H2* → 2 H* on Ru(0001) with 1.9 nm⁻² of preadsorbed Me-amd, 1.59 nm² cell, Me-amd: N,N'-dimethylacetamidinate by rev-vdW-DF2 → stretched H–H distance of the dissociating bond in the transition state 1.11 angstrom, imaginary frequency of the transition state (magnitude, rigid slab) 663 cm^-1, net Bader charge of the adsorbate at the transition state -0.15 e, ZPE correction to the forward barrier -0.04 eV
reaction H2* + O* → OH* + H* on Si-terminated Mo3Si(110) precovered with 14.8 O per nm², slab cell with a surface area of 1.35 nm² by rev-vdW-DF2 (remark: the layer has a lower arrangement that the search missed; the surface itself rearranges) → stretched H–H distance of the dissociating bond in the transition state 0.89 angstrom, forming H-O bond distance at the TS 1.38 angstrom, imaginary frequency of the transition state (magnitude, rigid slab) 586 cm^-1, net Bader charge of the adsorbate at the transition state -1.26 e